DFT-r2SCAN gives CuSeS in P2_13, No. 198 a states at the Fermi level of 0.53 per eV per atom.

r²SCAN+SOC predicts that Ba2P7Br in P21/m has a valence spin splitting of 0.00 meV, a valence spin splitting coefficient α of 0.00 eV Å, a conduction spin splitting of 0.00 meV and a conduction spin splitting coefficient α of 0.00 eV Å.

DFT-r2SCAN predicts that the zirconium niobium iron boride Zr2NbFe5B2 in P4/mbm, No. 127 has a nearest neighbours (Fe–B) of 2.10 Å, a nearest neighbours (Nb–Fe) of 2.55 Å and a nearest neighbours (Zr–B) of 2.60 Å.

DFT-r2SCAN gives La3Ir3Ga in Cmcm a resistivity times mean free path along worst axis of 63.3 ×10⁻¹⁶ Ω m².

DFT-r2SCAN gives intermetallic Ce2PdGa10 in I4/mmm, No. 139 a volume of 19 Å³/atom.

DFT-r2SCAN predicts that intermetallic HfPdIn in P-62m, No. 189 (remark: metallic, and in good metals electrons carry most of the heat) has a bulk over shear modulus of 2.43, a longitudinal sound speed of 4.34 km/s, a transverse sound speed of 2.24 km/s, a mean sound speed of 2.50 km/s, a Debye temperature of 279 K and a minimum lattice thermal conductivity of 0.69 W/(m K).

r²SCAN+rVV10 predicts that Cs2Cd2Se2S in C2/m, No. 12 has a nearest neighbours (Cd–S) of 2.47 Å, a nearest neighbours (Cd–Se) of 2.69 Å and a nearest neighbours (Cs–S) of 3.38 Å.

DFT-r2SCAN predicts that Sc4RhPd5 in C2/m has a states at the Fermi level of 0.44 per eV per atom.

DFT-r2SCAN predicts that Zr2CrRh in P4/mmm has a states at the Fermi level of 0.41 per eV per atom.

DFT-r2SCAN predicts that the vanadium copper germanide V12CuGe3 in Pmmm, No. 47 has a resistivity times mean free path along worst axis of 22.3 ×10⁻¹⁶ Ω m².

DFT-r2SCAN gives intermetallic YTiZn2 in P4/mmm, No. 123 a net moment of 0.0 μB/atom.

DFT-HSE06 predicts that Zn7Sb2O12 in C2/c, No. 15 has a theoretical least direct gap of 2.61 eV, a theoretical band gap with spin-orbit coupling of 2.61 eV and a theoretical least direct gap with spin-orbit coupling of 2.61 eV.